BaSiS<sub>3</sub> in C2/m by SevenNet-0+D3(BJ) (machine-learned potential) => bulk modulus 30 GPa
PbGe<sub>2</sub>SSe<sub>2</sub> in P-3m1 by PET-MAD-S 1.6 (machine-learned potential) => bulk modulus 57 GPa
K<sub>2</sub>CdPbO<sub>4</sub> in P2/m by HISS+SOC => bulk modulus 92 GPa
KNa2Au3Sb2 in R-3m by PET-OMAD-S (machine-learned potential) => bulk modulus 30 GPa
Al<sub>2</sub>SnI<sub>6</sub> in R3 by PBEsol+D3(BJ) => bulk modulus 21 GPa
KRbAl2Te4 in P2/m by PET-OMAD-S (machine-learned potential) => bulk modulus 11 GPa
LuY<sub>2</sub>Cu in P4/mmm by SevenNet-0 (machine-learned potential) => bulk modulus 55 GPa
Ti<sub>4</sub>NiPt<sub>3</sub>Ge<sub>4</sub> in P-43m by DFT (PBEsol) => bulk modulus 165 GPa
Y<sub>2</sub>PtIn in P4/mmm by PET-OMAD-S (machine-learned potential) => bulk modulus 75 GPa
TiSi4C5 in I-4 by GFN1-xTB (tight binding) => bulk modulus 183 GPa
AgRhSe<sub>2</sub> in R3m by PET-MAD-S 1.6+D3(BJ) (machine-learned potential) => bulk modulus 89 GPa
NaMgSb in F-43m by BEEF-vdW => bulk modulus 31 GPa